First-principles data

DFT (LDA) gives a Cu atom occupying a Ni lattice site (next to 6 Al and 7 Ni) in Al$_3$Ni$_5$ (Cmmm) (20% Cu-doped, -2% (001) epitaxial strain ({110} in tetragonal indexing)) a density of states within about 0.4 eV of the Fermi level of 0.455 states/eV per atom.